DFT results

GeS (Cmc21, no. 36) by r²SCAN+rVV10 -> net moment 0.00 μB/atom
HgK4As2 (R-3m, no. 166) by HSE06+D3 -> net moment 0.00 μB/atom
Ga2Au2Mg (P63/mmc, no. 194) by r2SCAN meta-GGA -> net moment 0.00 μB/atom
Sb2AsS2 (C2/m) by r²SCAN+D4 -> net moment 0.00 μB/atom
ZrCa2O4 (Pbca, no. 61) by r2SCAN meta-GGA -> net moment 0.00 μB/atom
Bi2Th3As (C2/m, no. 12) by r²SCAN+rVV10 -> net moment 0.00 μB/atom
Fe3Mn3Li4Sb2O16 (P1, no. 1) by r²SCAN+U -> net moment 0.11 μB/atom
BeCs2O2 (P21/c, no. 14) by r2SCAN meta-GGA -> net moment 0.00 μB/atom